First-principles data

At the r2SCAN meta-GGA level, the 197Au Mössbauer spectrum of AuCuNNi2 (No. 123) shows a quadrupole splitting (Au) of -0.85 mm/s, a field gradient Vzz (Au) of -8.06 ×10²¹ V/m² and a field gradient's asymmetry (Au) of 0.00.

According to r2SCAN+U, F5SVZn (No. 2) has a magnetic moment of 0.00 μB/atom.

According to r2SCAN+rVV10 with dielectric-dependent hybrid r2SCAN band edges, a cubic GaAs(111)B/cubic AlP(111)A stack, coincidence cell 3 (remark: not checked against measurements) has a conduction offset (film less substrate) of 0.04 eV.

At the HSE06 with spin–orbit coupling level, conduction electrons in B6C (No. 166) shows a Seebeck coefficient at 600 K (doping 1e+18 per cm³) of -2 μV/K, a Seebeck coefficient at 600 K (doping 1e+19 per cm³) of -26 μV/K and a Seebeck coefficient at 600 K (doping 1e+20 per cm³) of -108 μV/K.

At the HSE06 with spin–orbit coupling level, the interface of Ga0.3125In0.6875Sb with InSb (substrate: In0.6875Al0.3125Sb(110)) shows a hole barrier from the first layer into the second of -0.070 eV and a calculated second layer's gap of 0.153 eV.

According to r2SCAN meta-GGA, the 197Au Mössbauer spectrum of AuPt2Ti (No. 59) has a quadrupole splitting (Au) of 1.64 mm/s, a field gradient Vzz (Au) of 15.3 ×10²¹ V/m² and a field gradient's asymmetry (Au) of 0.31.

At the r2SCAN meta-GGA level, F6IrSc (No. 148) shows a quadrupole coupling size (Ir) of 14.3 MHz and a highest NQR line (Ir) of 7.15 MHz.

At the r2SCAN meta-GGA level, F6HgMgPb (No. 163) shows a field gradient Vzz (Pb) of 0.74 ×10²¹ V/m².

At the r2SCAN with spin–orbit coupling level, Ni10ScY (No. 47) shows an orbital moments (spins along a, Y) of -0.004 μB and an orbital moments (spins along b, Y) of -0.004 μB.

At the r2SCAN with HSE06 band edges level, Sb on Sn's site in pyrite-type SnO2 (Pa-3) (in the growth that favours it most) (remark: further charges may be stable) shows a formation energy with Fermi level in mid gap of -1.22 eV.

According to r2SCAN meta-GGA, the 197Au Mössbauer spectrum of AuCaIn (No. 62) has a quadrupole splitting (Au) of 2.36 mm/s, a field gradient Vzz (Au) of 22.2 ×10²¹ V/m² and a field gradient's asymmetry (Au) of 0.13.

According to r2SCAN with HSE06 band edges, V_O in O3W (No. 14) (Wyckoff 4e, x = 0.25, y = 0.18, z = 0.49) (remark: further charges may be stable) has a transition level above valence band (+1/0) of 3.07 eV.

At the r2SCAN with spin–orbit coupling level, CrCuRh6 (No. 123) shows an orbital moments (spins along c, Cr) of 0.015 μB and an orbital moments (spins along a, Cr) of 0.022 μB.

At the r2SCAN with spin–orbit coupling level, Co8LaMg3 (No. 160) shows an orbital moments (spins along c, La) of -0.014 μB and an orbital moments (spins along a, La) of -0.019 μB.

At the r2SCAN with spin–orbit coupling level, As2CoMn (No. 164) shows an orbital moments (spins along c, Mn) of 0.013 μB, an orbital moments (spins along c, Co) of 0.025 μB, an orbital moments (spins along c, As) of 0.004 μB, an orbital moments (spins along [1 −1 0], Mn) of 0.023 μB, an orbital moments (spins along [1 −1 0], Co) of 0.039 μB and an orbital moments (spins along [1 −1 0], As) of 0.002 μB.

According to r2SCAN meta-GGA, N on O's site next to a vacancy of O in alpha-quartz SiO2 (P3221) (remark: N_O–v_O(+2) is lower with its parts further apart; a lower state of N_O–v_O(+2) may be missing; N_O–v_O(+2) may not be converged) has a binding energy (positive if they attract) (N_O(0) + v_O(+2) → N_O–v_O(+2)) of 0.30 eV.

According to DD-RSH-CAM, H_i in AlGeLi (No. 216) has a transition level above valence band (+1/-1) of 0.13 eV and a transition level below conduction band (+1/-1) of 0.23 eV.

At the r2SCAN meta-GGA level, Zr2AuGa (P4/mmm) shows a quadrupole coupling size (Au) of 181 MHz and a highest NQR line (Au) of 90.6 MHz.

According to r2SCAN shifted to the HSE06 gap, MgO8S2Tl (No. 148) has a refractive index at 589 nm of 0.81.

At the r2SCAN with spin–orbit coupling level, Fe6IrNi5 (No. 65) shows an orbital moments (spins along c, Ir) of 0.052 μB and an orbital moments (spins along a, Ir) of 0.037 μB.

According to r2SCAN meta-GGA, IrMg2Rh2Zn5 (No. 127) has a field gradient Vzz (Ir) of 4.02 ×10²¹ V/m², a field gradient's asymmetry (Ir) of 0.00, a quadrupole coupling size (Ir) of 79.2 MHz and a highest NQR line (Ir) of 39.6 MHz.

According to r2SCAN meta-GGA, Au2La6N (No. 14) has a field gradient Vzz (Au) of 21.9 ×10²¹ V/m², a field gradient's asymmetry (Au) of 0.26, a quadrupole coupling size (Au) of 289 MHz and a highest NQR line (Au) of 146 MHz.

At the r2SCAN+rVV10 and r2SCAN level, C16H14K2N6O5 (No. 5) shows an electron Frohlich coupling of 5.63 and a hole Frohlich coupling of 9.95.

According to r2SCAN meta-GGA, the 193Ir Mössbauer spectrum of Ga4IrPd3Sr2 (No. 115) has a quadrupole splitting (Ir) of 1.85 mm/s, a field gradient Vzz (Ir) of 12.0 ×10²¹ V/m² and a field gradient's asymmetry (Ir) of 0.00.